K2La(NO3)5·2H2O [Fdd2], (131)-oriented surface by r²SCAN => surface energy γ 0.22 J/m²